Calculated properties

Q: What does r2SCAN+rVV10 give for IrIn6Sb2 (P-62m)?
A: The states at the Fermi level is 0.34 per eV per atom.

Q: What does r²SCAN give for Sc11Cu4Al9 (Cmmm, orthorhombic)?
A: The states at the Fermi level is 0.58 per eV per atom.

Q: What does r²SCAN give for Ba2Pt4AuGe3 (P-4m2, tetragonal)?
A: The states at the Fermi level is 0.48 per eV per atom.

Q: What does r²SCAN give for Pt5Zn2Si (Pbam, orthorhombic)?
A: The states at the Fermi level is 0.19 per eV per atom.

Q: What does r²SCAN give for LaNiPtSn2 (P4/nmm, tetragonal)?
A: The states at the Fermi level is 0.58 per eV per atom.

Q: What does r2SCAN+U give for BiU3O4 (P4/mmm, tetragonal)?
A: The states at the Fermi level is 0.37 per eV per atom.

Task: estimate the r2SCAN+rVV10 result for K3Ce3PuSe8 (R-3m, rhombohedral).
Answer: states at the Fermi level 1.07 per eV per atom

Q: What does r²SCAN give for SrCrNiAs2 (I-4m2, tetragonal)?
A: The states at the Fermi level is 0.24 per eV per atom.

Q: What does r²SCAN give for Mg6Si2N (Fm-3m, cubic)?
A: The states at the Fermi level is 0.42 per eV per atom.

Task: estimate the r²SCAN result for YPdAs (P-62m, hexagonal).
Answer: states at the Fermi level 0.11 per eV per atom

Task: estimate the r²SCAN result for La8MgAl2 (Immm, orthorhombic).
Answer: states at the Fermi level 1.27 per eV per atom

Q: What does r²SCAN give for Fe2CoAl (Immm)?
A: The states at the Fermi level is 0.57 per eV per atom.

Task: estimate the r²SCAN result for copper palladium nitride (PdCu3N) (Pm-3m, cubic).
Answer: states at the Fermi level 0.058 per eV per atom

Task: estimate the r2SCAN+rVV10 result for BaAu2AsSe4 (I222, orthorhombic).
Answer: states at the Fermi level 0.43 per eV per atom

Q: What does r²SCAN give for CrPa4O10 (P-1, triclinic)?
A: The states at the Fermi level is 0.34 per eV per atom.

Task: estimate the r²SCAN result for Y5Ru2Pt (I4/mcm, tetragonal).
Answer: states at the Fermi level 0.76 per eV per atom